First-principles data

DFT (r2SCAN) predicts that monoclinic (P21/c) ZrO2 with Gd on 6.25% and Ga on 6.25% of cation sites and compensating vacancies on 3.12% of O sites (stress-free, one quasi-random Zr28Gd2Ga2O62 cell) (remark: not checked against measurements) has a pseudocubic short-axis length of 5.168 Å, an intermediate pseudocubic lattice constant of 5.209 Å and a length of the longest pseudocubic cell edge of 5.343 Å.